DFT results

r²SCAN+rVV10 gives the etch step (*O)3Si(OH) + HF(g) + HF(g) → (*O)2SiF(OH) + *OH + HF(g) (HF breaking the Si-O back bond, with a second HF as the proton's relay) on amorphous SiO2 with 1.4 free OH per nm² (at the Si that starts bonded to O at 1.62, O at 1.63, O at 1.65 and O at 1.66 Å, whose 1.66 Å bond breaks, 1.45 nm² cell) (remark: one patch of a glass that a learned potential made; one site of one small amorphous model; the surface is metastable, as it has a lower form) a highest occupied eigenvalue of the reacted slab, referenced to the vacuum level, with no gas-phase products present of -7.78 eV, a lowest unoccupied energy level of the slab relative to vacuum after the reaction step and removal of any gaseous product of -1.73 eV and a change in outward dipole moment per cell after the reaction step and removal of any gaseous product, relative to the surface before the step of 0.23 e Å.
r²SCAN+rVV10 gives the reaction AsH3(g) + H* → AsH2* + H2(g) (exchange with a surface group; the two bonds swap partners) at a surface Si atom on (111)-oriented Si surface capped with H atoms (1.15 nm² supercell) (remark: its k-points omit Γ, so the gap may be too wide) a vacuum-referenced highest occupied level of the unreacted slab of -5.00 eV, a slab LUMO energy relative to vacuum before the reaction step of -3.74 eV and an E_HOMO (slab, vs. vacuum, after reaction, any gas product removed) of -5.01 eV.